Computed values

With AM05, we obtain for Hf$_{2}$NbSb in P4/mmm, #123 an electronic DOS in a window of about ±0.2 eV centered on the Fermi energy of 0.618 states/eV per atom and an average band velocity magnitude at E$_{F}$ of 4.369 10⁵ m/s.